DFT results

Task: estimate the HSE06 result for monoclinic Ir$_{2}$SbAsS$_{2}$ [No. 4] (+4.5% shear strain between [100] and [010]).
Answer: ⟨d$_{NN}$⟩ 2.384 angstrom, minimum distance from Ir to its nearest neighbors 2.373 angstrom and longest Ir–neighbour distance in the first coordination sphere 2.564 angstrom

Q: What does PET-OMat-S (machine-learned potential) give for tetragonal Al$_{5}$N$_{2}$P$_{2}$Sb [No. 119]?
A: The bulk modulus K is 96 GPa.

Measurements on unstrained SrTa2O6 (orthorhombic, Pnma) find a band gap of 4.4 eV.
Task: estimate the HSE06 result for SrTa2O6 [P-31m] (+1.2% biaxial strain in the (10-10) plane).
Answer: calculated direct gap E$_{g}$,dir 6.026 eV, energy difference ΔE with respect to the unstrained lattice 1.829 meV atom⁻¹ and average in-plane normal stress (+ tensile, − compressive) 1.896 GPa

Task: estimate the LDA result for orthorhombic CaPb$_{2}$Te$_{3}$ [No. 71].
Answer: bulk modulus K 48 GPa

Q: What does PBEsol give for tetragonal LuRu$_{2}$GeSi [No. 107] (on the lattice of LaRu2GeSi)?
A: The average DOS within approximately ±0.2 eV of the Fermi level is 0.558 states/eV per atom.

Q: What does PET-MAD-S 1.6 (machine-learned potential) give for Sc2LiAgTe4 [Ima2]?
A: The average volume per atom is 27 Å3/atom.

Q: What does r²SCAN give for monoclinic NaTiSe$_{2}$ [No. 15] (remark: doubtful: the gap is so narrow that the bands may be inverted)?
A: The hole conductivity effective mass (directional harmonic mean) is 0.897 m_e.

Q: What does SevenNet-l3i5 (machine-learned potential) give for Cu2CdGeTe4 [Ama2]?
A: The bulk modulus K is 45 GPa.